DFT results

Ga0.5625In0.4375As/In0.3125Al0.375Ga0.3125As (substrate: In0.25Ga0.75As(001))
functional: HSE06 + spin-orbit coupling
conduction-band offset (In0.3125Al0.375Ga0.3125As minus Ga0.5625In0.4375As): 0.398 eV
valence-band offset (Ga0.5625In0.4375As minus In0.3125Al0.375Ga0.3125As): 0.247 eV
calculated Eg(In0.4375Ga0.5625As): 0.747 eV
calculated Eg(In0.3125Al0.375Ga0.3125As): 1.39 eV

SrSe(100)/BaS(100) interface
functional: r2SCAN+rVV10
ideal work of separation: 0.981 J m⁻²
shortest nearest-neighbour distance across the interface: 3.09 angstrom
dipole-induced potential shift at the interface: 0.579 eV

film of KMgF3(100) on BaSnO3(100)
functional: r2SCAN+rVV10 with HSE06 band edges
valence-band offset (KMgF3 minus BaSnO3): -3.55 eV
conduction-band offset (KMgF3 minus BaSnO3): 3.66 eV

Ca contact to ZnSe(001)
functional: r²SCAN
interface energy E_int: -4.62 J m⁻²

A15 W(110)/zinc-blende BN(110) interface
functional: r2SCAN+rVV10
shortest nearest-neighbour distance across the interface: 2.08 angstrom
dipole-induced potential shift at the interface: -0.477 eV

Mo3B2(100)/CaO(100) interface
functional: r2SCAN+rVV10
shortest nearest-neighbour distance across the interface: 2.07 angstrom
dipole-induced potential shift at the interface: 2.46 eV

ZrSeS on WSSe
functional: HSE06 with r2SCAN's spin-orbit shift
calculated Eg(WSSe): 1.90 eV
calculated Eg(ZrSeS): 1.38 eV

V(110) deposited on MgO(001) (rock salt type)
functional: r2SCAN+rVV10
interface distance d_int: 2.32 angstrom